Simulation summary

Within hybrid DFT (HSE06), Na2MgHgF6 (R3) (under uniaxial strain of +0.5% in the [1-100] direction) is found to have a computed band gap of 5.02 eV. BaAu2SnS2Se2 (C2) was studied in BEEF-vdW, where its computed band gap equals 1.11 eV.